First-principles data

ωB97M-V//r2SCAN+rVV10 predicts that the reaction C4H12NOSi* + H* → C4H13NOSi at a full inhibitor layer of bis(dimethylamino)dimethylsilane (bound by SiMe2(NMe2)2 + H* → SiC4H12N* + C2H7N; 0.7 per nm²) on SiOCH model surface of methylated a-SiO2 (2.8 Si-CH3/nm², 1.4 OH/nm²) (1.45 nm² cell) (remark: r2SCAN+rVV10 missed its lab check on layers' densities and losses; from a constrained structure, not a true saddle; one patch of a glass that a learned potential made; the products lie above the transition state; the saddle may be that of another motion; the slab may have a lower form) has an Ea of 5.75 eV.
rev-vdW-DF2//r2SCAN+rVV10 predicts that the reaction Ta(NtBu)(NMe2)3 → Ta(NMe2)3* + NtBu* (Ta(NtBu)(NMe2)3 = (tert-butylimido)tris(dimethylamido)tantalum) on clean (110) facet of W (1.13 nm² cell) (remark: r2SCAN+rVV10 missed its lab check on barriers; crowded by its periodic images) has a ΔE‡ (from the adsorbed state) of 0.78 eV and an apparent barrier (transition state vs. separated reactants) of -3.21 eV.
RPBE//r2SCAN+rVV10 gives the reaction Si-H* + SiHCl3 → Si-SiHCl2* + HCl (ligand exchange on a hydrogen-ended surface) on Si(100)-(2×1):H, one H per surface dimer atom (1.18 nm² cell) (remark: not checked against measurements) a transition-state energy relative to the adsorbed state of 2.38 eV, an apparent activation energy (TS relative to the separated reactants) of 2.62 eV, an Ea,rev (from adsorbed products) of 1.33 eV and a max(Ej − Ei) over all states i and later states j of the reaction path, including the desorbed state of 2.62 eV.
RPBE//r2SCAN+rVV10 predicts that the reaction Ru(acac)2(CO)2 → C12H13O6Ru* + H* (by C-H scission; Ru(acac)2(CO)2 = bis(acetylacetonato)dicarbonylruthenium) on bare Ru(0001) (1.57 nm² cell) (remark: r2SCAN+rVV10 missed its lab check on barriers; the adsorbed molecule has a nearly broken bond) has a ΔE‡ (from the adsorbed state) of 0.59 eV.
rev-vdW-DF2//r2SCAN+rVV10 gives the etch step (*Ge)3GeCl + Cl(g) → (*Ge)2GeCl2 + *Ge• (Cl• breaking the Ge-Ge back bond) on Ge(111) capped by a monolayer of Cl, one on each topmost Ge (1.25 nm² cell) (remark: r2SCAN+rVV10 missed its lab check on barriers; a barrierless path may exist; a lower path may exist; its electronic state is in doubt; semilocal DFT tends to lower or remove radicals' barriers; the saddle may be that of another motion) an activation energy from an intermediate of 0.45 eV, a reverse activation energy from an intermediate of 0.80 eV and a max_(i<j) (Ej − Ei) along the reaction path of 0.45 eV.
HSE06-D3(BJ)//r2SCAN+rVV10 gives the ligand transfer F* + SiCl4 → Cl* + SiFCl3, which hands Cl to a top Al atom (originally bonded to 3 O and 3 F) on fluorinated α-Al2O3(0001) with 15.3 F/nm² (1.37 nm² cell) (remark: r2SCAN+rVV10 missed its lab check on barriers; a higher saddle may lie on the way; a surface atom is also pulled from its site) a ΔE‡ relative to the adsorbed state of 3.25 eV, an energy of the transition state relative to the isolated reactants of 2.80 eV, a reverse activation barrier relative to the adsorbed products of 1.04 eV and a largest cumulative energy rise from any state to a later one on the reaction and desorption pathway of 3.25 eV.
rev-vdW-DF2//r2SCAN+rVV10 predicts that the etch step Cl2(g) → Cl (on 1 Hf and 1 O) + Cl (on 1 Hf) (Cl2 breaking its Cl-Cl bond) on pristine monoclinic HfO2(-111) (1.31 nm² cell) (remark: not checked against measurements; a higher saddle may lie on the way; the saddle covers only a later part of the step) has a ΔE‡ relative to the adsorbed state of 0.32 eV and an energy of the transition state relative to the isolated reactants of -0.34 eV.
ωB97M-V//r2SCAN+rVV10 predicts that the reaction O-H* + Hf(NO3)4 → O-Hf(NO3)3* + HNO3 on hydroxylated monoclinic ZrO2(-111) facet bearing 4.5 bridging OH groups per square nanometer (1.33 nm² cell) (remark: r2SCAN+rVV10 missed its lab check on barriers; a higher saddle may lie on the way; a lower path may exist; includes a rearrangement of the surface; the adsorbed molecule has a nearly broken bond; the saddle may be that of another motion) has a ΔE‡ (from the adsorbed state) of 1.76 eV.